{"compound": "orthorhombic Nb-Mo-W compound NbMoW2", "space_group": "Imm2, No. 44", "method": "MACE-MPA-0 (machine-learned potential)", "modulus of rigidity (Hill average) [GPa]": 119.2, "Hill Young's modulus E_H [GPa]": 317.5, "ω_max(Γ) of the simulation cell [cm-1]": 250.1, "energy relative to the composition-weighted average of NbMo3 and NbW3 in their Immm forms [meV per atom]": 8.941, "Hill-averaged Poisson ratio": 0.331, "polycrystalline longitudinal sound velocity [km s⁻¹]": 5.790}
{"compound": "orthorhombic Sc4AsSeS2", "space_group": "Cmmm, No. 65", "method": "DFT-LDA", "electronic density of states near the Fermi level (within about 0.4 eV) [states/eV per atom]": 0.506}
{"compound": "hexagonal yttrium palladium gallium germanide (Y3Pd2Ga3Ge)", "space_group": "P-62m, No. 189", "method": "hybrid DFT (HSE06)", "remark": "doubtful: it includes the strain energy of another functional's geometry", "E_form [eV atom⁻¹]": -0.91}
{"compound": "tetragonal Ti-Nb-Mo-Al compound TiNbMo2Al12", "space_group": "I4/mmm, No. 139", "system": "V_Mo^0 defect, 32-atom cell, from the pure elements", "method": "WC", "remark": "doubtful: it includes the strain energy of another functional's geometry", "ΔE_f [eV]": 1.47}
{"compound": "monoclinic cesium thallium chloride (Cs2Tl3Cl5)", "space_group": "C2/m, No. 12", "system": "(100) surface, 20.0 Å film", "method": "hybrid DFT (HSE06)", "EA [eV]": 1.95}
{"compound": "orthorhombic Hf-Zr-Co compound Hf3ZrCo2", "space_group": "Pmc21, No. 26", "system": "Ni_Co defect (next to 5 Hf and 2 Zr), 1 in 8", "method": "optB88-vdW", "electronic density of states near the Fermi level (within about 0.4 eV) [states/eV per atom]": 0.770}
{"compound": "monoclinic Sc6Sb5Te", "space_group": "C2/m, No. 12", "method": "hybrid DFT (HSE06)", "remark": "doubtful: it includes the strain energy of another functional's geometry", "E_form [eV atom⁻¹]": -1.19}
{"compound": "wurtzite-stannite Ag2HgSnSe4", "method": "MS-PBEl", "computed VBM–CBM gap [eV]": 0.00}